[r2SCAN+U shifted to the HSE06 gap] CrO6V2 (#7): static index of refraction (electronic only) = 2.79, optical permittivity ε_opt = 7.76, n(589 nm) = 3.60, long-wavelength birefringence = 0.303, birefringence Δn at 589 nm = 0.842, direct absorption onset at α = 1 μm⁻¹ = 2.04 eV
[r2SCAN+rVV10 shifted to the HSE06 gap] C10H10Br2N6O2Zn (P21/m): static index of refraction (electronic only) = 1.81, optical permittivity ε_opt = 3.28, n(589 nm) = 1.87, long-wavelength birefringence = 0.249, birefringence Δn at 589 nm = 0.283, Abbe number = 18